Calculated properties

Crystal & Space group & Case & Method & Calculated E$_{g}$ [eV] & measured \\
\hline
AgSe & C2/m & - & HSE & 0.0 & - \\
Cu$_{2}$InGaS$_{4}$ & I$\bar{4}$ & in the unit cell of Cu$_{2}$InGaSe$_{4}$ & evGW0@r2SCAN & 2.2 & - \\
Au$_{2}$In$_{3}$Sb & P$\bar{4}$m2 & - & HSE & 0.0 & - \\
MgCd$_{2}$Hg$_{2}$Te$_{5}$ & R3m & - & DFT-LDA & 0.1 & - \\
trirutile MgBi$_{2}$O$_{6}$ & - & +0.5% biaxial strain parallel to (001) & GGA-PBEsol & 0.0 & unstrained MgBi2O6 (P42/mnm): optical gap 1.8 eV (diffuse reflectance) \\
SrInClBr$_{2}$ & P2$_{1}$/m & (001) biaxial strain, ε$_{∥}$ = +2.4%, ε$_{⊥}$ = 0 & HSE & 3.9 & - \\
Ba$_{2}$ZrTiSe$_{6}$ & Fm$\bar{3}$m & - & HLE17 & 0.0 & - \\
ordered Sn$_{0.6}$Ge$_{0.4}$S$_{2}$ & P$\bar{3}$m1 & (0001) biaxial strain, ε$_{∥}$ = -2.4%, ε$_{⊥}$ = 0 & DSH & 1.7 & - \\
Ti$_{3}$Te$_{5}$Se & R3 & - & HSE & 0.0 & - \\
BaHfTe$_{3}$ & R$\bar{3}$c & - & SOGGA11-X & 1.8 & - \\
Zr$_{2}$PdSi$_{2}$ & P4/mbm & - & HSE & 0.0 & - \\
Sc2TiN & Immm & on the lattice of Sc2ZrN & rev-vdW-DF2 & 0.0 & - \\
half-Heusler VCoGe & - & - & DFT-LDA & 0.7 & - \\
ZnSc$_{2}$ZrN$_{4}$ & I$\bar{4}$ & - & evGW@r2SCAN & 4.0 & - \\
CdI2-type SiS2 & P-3m1 & +1.5% biaxial strain in the (0001) plane & rVV10 & 1.1 & - \\
TaNb$_{2}$SiC$_{4}$ & P3m1 & at a pressure of 4.5 GPa & HSE12s & 0.0 & - \\